Calculated properties

amorphous Al2O3 surface with F at an areal density of 7.2 atoms/nm², C atom (bonded to O and W; one of 6 alike) of intact adsorbed W(CO)6, coverage 0.90 per nm²; r2SCAN on r2SCAN+rVV10 geometries (remark: one small patch, and a learned potential made the glass; the surface is metastable, as it has a lower form); Bader charge of C (ground state) 0.88 e; Bader charge of C (with the core hole, counting its charge) 0.34 e; adsorbate's gain of Bader electrons with the core hole (which overstates the charge transfer) 0.06; range of the initial-state C 1s shifts over the like atoms (highest less lowest) 0.55 eV
adsorbate-free Ta (110) facet, C atom (in C8H13Pt; bonded to 3 C) of reacted Pt(MeCp)Me3 (split into C8H13Pt (on Ta) and CH3 (on Ta)), coverage 0.81 per nm²; r2SCAN on r2SCAN+rVV10 geometries (remark: other products may be lower); Bader charge of C (ground state) -0.11 e; Bader charge of C (with the core hole, counting its charge) -1.21 e; adsorbate's gain of Bader electrons with the core hole (which overstates the charge transfer) 0.79
adsorbate-free Ti (0001) facet, C atom (in C4H10NSi; bonded to 3 H and N; one of 2 alike) of reacted SiMe2(NMe2)2 (split into C4H10NSi (on Ti), 2 × H (on Ti) and C2H6N (on Ti)), coverage 0.84 per nm²; r2SCAN on r2SCAN+rVV10 geometries (remark: other products may be lower); Bader charge of C (ground state) 0.43 e; range of the initial-state C 1s shifts over the like atoms (highest less lowest) 0.11 eV
α-cristobalite SiO2 (101) with silanol number αOH = 4.9 nm⁻² (single silanols), C atom (in C6H18ClInSbSi2; bonded to 3 H and Si; one of 6 alike) of the adsorbed product of the step O-InCl2* + Sb(SiMe3)3 → O-InCl(Sb(SiMe3)2)* + SiMe3Cl (earlier: InCl3 monomer binds at O-H and loses Cl as HCl), coverage 0.61 per nm²; r2SCAN on r2SCAN+rVV10 geometries (remark: the product may have lower forms; less sure, as electrons probably drifted into a level that the hole pulls down); Bader charge of C (with the core hole, counting its charge) -1.40 e; adsorbate's gain of Bader electrons with the core hole (which overstates the charge transfer) 0.09
adsorbate-free Pd (111) facet, C atom (in C6H18N3Si; bonded to 3 H and N; 3.3 Å above the adsorbate-free surface's top heavy atom) of reacted SiH(NMe2)3 (split into C6H18N3Si (on Pd) and H (on Pd)), coverage 0.95 per nm²; r2SCAN on r2SCAN+rVV10 geometries (remark: other products may be lower); Bader charge of C (ground state) 0.39 e; Bader charge of C (with the core hole, counting its charge) -0.77 e; adsorbate's gain of Bader electrons with the core hole (which overstates the charge transfer) 0.52
distorted, bare (100) slab of cubic TaN, C atom (bonded to H and 2 C, and to Ta of the surface; C-C 1.39 to 1.52 Å, C-surface Ta 2.47 Å) of intact adsorbed Ru(EtCp)2, coverage 0.65 per nm²; r2SCAN on r2SCAN+rVV10 geometries (remark: the thin slab distorts; the surface is metastable, as it has a lower form; a lower magnetic state wasn't used; partly dissociated, with a bond stretched by over 18%; a bond of the surface opens); Bader charge of C (ground state) -0.32 e; Bader charge of C (with the core hole, counting its charge) -1.26 e; adsorbate's gain of Bader electrons with the core hole (which overstates the charge transfer) 0.75
Si(111) slab with every first-layer Si terminated by a single CH3, C atom (in C2H4; bonded to 2 H and C, and to C of the surface) of reacted C2H4 (turned into C3H7 (with CH3 from the slab, on Si)), coverage 0.87 per nm²; r2SCAN on r2SCAN+rVV10 geometries (remark: other products may be lower); Bader charge of C (ground state) 0.05 e; Bader charge of C (with the core hole, counting its charge) -1.08 e; adsorbate's gain of Bader electrons with the core hole (which overstates the charge transfer) 0.75
4H-SiC (space group P63mc), As on Si's site next to interstitial F, 4H polytype, charge 0, on the Si site with 4 C at 1.88 to 1.89 Å; r²SCAN; Bader charge of C (one atom 3.0 Å from the defect's centre) -2.27 e; Bader charge of Si (one atom 3.1 Å from the defect's centre) 2.75 e; Bader charge of C (mean over 2 atoms 3.3 Å from the defect's centre) -2.70 e; Bader charge of Si (one atom 4.0 Å from the defect's centre) 2.74 e; Bader charge of Si (one atom 4.6 Å from the defect's centre) 2.75 e
bare C54-TiSi2(001), C atom (in C6MoO5; bonded to O and Mo; C-O 1.15 Å, C-Mo 2.05 Å; one of 4 alike) of reacted Mo(CO)6 (split into C6MoO5 (on Si and Ti) and O (on Si and Ti)), coverage 0.64 per nm²; r2SCAN on r2SCAN+rVV10 geometries (remark: the thin slab distorts; the surface is metastable, as it has a lower form; other products may be lower); Bader charge of C (ground state) 0.73 e; Bader charge of C (with the core hole, counting its charge) 0.11 e; adsorbate's gain of Bader electrons with the core hole (which overstates the charge transfer) 0.84; range of the initial-state C 1s shifts over the like atoms (highest less lowest) 0.32 eV
adsorbate-free Ir (111) facet, C atom (bonded to H and 2 C, and to Ir of the surface; C-C 1.44 to 1.48 Å, C-surface Ir 2.21 Å) of intact adsorbed (1,3-cyclohexadiene)(methylcyclopentadienyl)iridium, coverage 0.98 per nm²; r2SCAN on r2SCAN+rVV10 geometries (remark: partly dissociated, with a bond stretched by over 18%); Bader charge of C (ground state) -0.14 e; Bader charge of C (with the core hole, counting its charge) -1.15 e; adsorbate's gain of Bader electrons with the core hole (which overstates the charge transfer) 0.90
bare NiSi(010), in the setting Pnma, whose b is the shortest axis, C atom (in C2H6N; bonded to 3 H and N; one of 2 alike) of reacted Ta(NMe2)5 (split into C8H24N4Ta (on Ni and Si) and C2H6N (on Ni and Si)), coverage 0.44 per nm²; r2SCAN on r2SCAN+rVV10 geometries (remark: the thin slab distorts; the surface is metastable, as it has a lower form; other products may be lower); Bader charge of C (ground state) 0.35 e; Bader charge of C (with the core hole, counting its charge) -0.77 e; adsorbate's gain of Bader electrons with the core hole (which overstates the charge transfer) 0.46; range of the initial-state C 1s shifts over the like atoms (highest less lowest) 0.05 eV
F-terminated monoclinic HfO2(001) (7.6 bridging F/nm²), C atom (bonded to 2 O) of intact adsorbed CO2, coverage 0.95 per nm²; r2SCAN on r2SCAN+rVV10 geometries (remark: one of several forms of this termination; the surface is metastable, as it has a lower form; less sure, as electrons probably drifted into a level that the hole pulls down); Bader charge of C (with the core hole, counting its charge) 1.10 e; adsorbate's gain of Bader electrons with the core hole (which overstates the charge transfer) 0.24